Calculated properties

We ran BEEF-vdW on Al5P3Sb2 [R3m] and found that its formation energy from the elements is -0.37 eV per atom. When CsMgBiBr₆ [P312, trigonal] is calculated with PET-OMat-S (machine-learned potential), the formation energy from the elements is -1.41 eV per atom. When Sc₃ZnAl₃Si₂ [P6̄2m, hexagonal] is calculated with TPSS (remark: doubtful: it includes the strain energy of another functional's geometry), the formation energy from the elements is -0.58 eV per atom. When Ta3VWCr [Imm2] is calculated with r²SCAN, the formation energy from the elements is 0.05 eV per atom.